Simulation summary

The B-O interstitial pair in cubic aluminum (Fm-3m) (108-site cell, d(B–O) = 3.22 Å, 1 host neighbor in common, CN(B–Al) = 6, CN(O–Al) = 4) was studied in DFT (r2SCAN) (remark: not checked against measurements), where its binding energy E_b (positive values indicate an attractive interaction) equals 0.202 eV. Within RPBE on rescaled r2SCAN geometries, the substitutional Ru-Cl pair (both on Cu sites) in cubic copper (Fm-3m) (108-site cell, d_pair = 2.38 Å, site-to-site distance 2.53 Å, 4 host neighbors in common) (remark: the same calculation in r2SCAN missed its lab check on indium's pairs in Cu and Ag; the interaction reaches far, so further shells and periodic images may matter) is found to have a binding energy E_b (positive values indicate an attractive interaction) of -0.029 eV.